Within PET-OMat-S+D3(BJ) (machine-learned potential), C₂H₆Cl₅SeTa (Cmc2₁) (ε_biax = -2% in the (001) plane) is found to have an average volume per atom of 17.0 Å³ per atom.

Ti2CoAl5 (C2/m) was studied in LDA, where its calculated E_g equals 0.00 eV.

Within PBEsol, stannite-type Cu₂CdSnTe₄ (uniaxial strain ∥ [110]: +2%) is found to have an average volume per atom of 29.5 Å³ per atom.

Within PBEsol, BaSrIn4O8 (Pm) (at 8 GPa) is found to have a direction-averaged hole mass m_h (harmonic mean) of 1.377 m₀.